| Formula | Symmetry | System | Theory | Result |
|---|---|---|---|---|
| MnFe8Rh3 | Pmmm | start: PBEsol | G₀W₀@PBEsol | lifetime of electrons at 2 eV by G0W0 from PBEsol 3.1 fs; inelastic mean free path of electrons at 2 eV by G0W0 from PBEsol 0.8 nm; lifetime of holes at 2 eV by G0W0 from PBEsol 3.2 fs; inelastic mean free path of holes at 2 eV by G0W0 from PBEsol 0.6 nm; inelastic mean free path of electrons at 5 eV by G0W0 from PBEsol 1.1 nm; ratio of majority to minority electrons' paths at 2 eV by G0W0 from PBEsol 27.4 |
| Fe4AlGe | C2/m | - | G₀W₀@PBEsol | lifetime of electrons at 2 eV by G0W0 from PBEsol 3.3 fs; inelastic mean free path of electrons at 2 eV by G0W0 from PBEsol 1.7 nm; inelastic mean free path of electrons at 5 eV by G0W0 from PBEsol 1.1 nm; lifetime of holes at 2 eV by G0W0 from PBEsol 3.7 fs; inelastic mean free path of holes at 2 eV by G0W0 from PBEsol 0.7 nm; ratio of majority to minority electrons' paths at 2 eV by G0W0 from PBEsol 6.8 |
| Fe2CoRh | Pmma | - | G₀W₀@PBEsol | lifetime of electrons at 2 eV by G0W0 from PBEsol 2.1 fs; inelastic mean free path of electrons at 2 eV by G0W0 from PBEsol 1.4 nm; inelastic mean free path of electrons at 5 eV by G0W0 from PBEsol 1.2 nm; lifetime of holes at 2 eV by G0W0 from PBEsol 5.0 fs; inelastic mean free path of holes at 2 eV by G0W0 from PBEsol 0.7 nm; ratio of majority to minority electrons' paths at 2 eV by G0W0 from PBEsol 17.3 |
| Mn3Ni2Zn | P4/mmm | - | G₀W₀@PBEsol | lifetime of electrons at 2 eV by G0W0 from PBEsol 2.5 fs; inelastic mean free path of electrons at 2 eV by G0W0 from PBEsol 0.8 nm; inelastic mean free path of electrons at 5 eV by G0W0 from PBEsol 0.9 nm; lifetime of holes at 2 eV by G0W0 from PBEsol 3.3 fs; inelastic mean free path of holes at 2 eV by G0W0 from PBEsol 0.4 nm; ratio of majority to minority electrons' paths at 2 eV by G0W0 from PBEsol 19.9 |
| Cu2Si | P63/mmc | start: PBEsol | G₀W₀@PBEsol | lifetime of electrons at 2 eV by G0W0 from PBEsol 10.1 fs; inelastic mean free path of electrons at 2 eV by G0W0 from PBEsol 9.6 nm; lifetime of holes at 2 eV by G0W0 from PBEsol 15.4 fs; inelastic mean free path of holes at 2 eV by G0W0 from PBEsol 9.1 nm; inelastic mean free path of electrons at 5 eV by G0W0 from PBEsol 2.7 nm |
| Fe3Ni | Cmmm | - | G₀W₀@PBEsol | lifetime of electrons at 2 eV by G0W0 from PBEsol 3.6 fs; inelastic mean free path of electrons at 2 eV by G0W0 from PBEsol 1.1 nm; inelastic mean free path of electrons at 5 eV by G0W0 from PBEsol 1.2 nm; lifetime of holes at 2 eV by G0W0 from PBEsol 2.4 fs; inelastic mean free path of holes at 2 eV by G0W0 from PBEsol 0.5 nm; ratio of majority to minority electrons' paths at 2 eV by G0W0 from PBEsol 16.2 |
| LiPtIn2 | Fm-3m | start: PBEsol | G₀W₀@PBEsol | lifetime of electrons at 2 eV by G0W0 from PBEsol 15.9 fs; inelastic mean free path of electrons at 2 eV by G0W0 from PBEsol 13.5 nm; lifetime of holes at 2 eV by G0W0 from PBEsol 10.9 fs; inelastic mean free path of holes at 2 eV by G0W0 from PBEsol 8.1 nm; inelastic mean free path of electrons at 5 eV by G0W0 from PBEsol 3.3 nm |
| AgMnSe2 | P3m1 | - | G₀W₀@PBEsol | lifetime of electrons at 2 eV by G0W0 from PBEsol 2.2 fs; inelastic mean free path of electrons at 2 eV by G0W0 from PBEsol 0.6 nm; inelastic mean free path of electrons at 5 eV by G0W0 from PBEsol 1.4 nm; lifetime of holes at 2 eV by G0W0 from PBEsol 4.1 fs; inelastic mean free path of holes at 2 eV by G0W0 from PBEsol 1.1 nm; ratio of majority to minority electrons' paths at 2 eV by G0W0 from PBEsol 18.8 |